Calculated properties

LuTc4P2 [Cmmm] by DFT (r2SCAN) -> density 9.80 g/cm³, energy above competing phases 17 meV/atom, cohesive energy 5.92 eV/atom, states at Fermi level 0.35 per eV per atom
LaAgO2 [I41/amd] by DFT (r2SCAN) -> density 6.91 g/cm³, energy above competing phases 88 meV/atom, cohesive energy 5.42 eV/atom
rhombohedral BaTiO3 [R3m] by DFT (LDA) -> density 6.31 g/cm³ [experiment: BaTiO3 (phase not stated): density 6.017 g/cm³ (annealed commercial powder, X-ray diffraction)]
Na2AgBi [Cmcm] by r2SCAN+rVV10 -> density 5.62 g/cm³, energy above competing phases 10 meV/atom, cohesive energy 2.33 eV/atom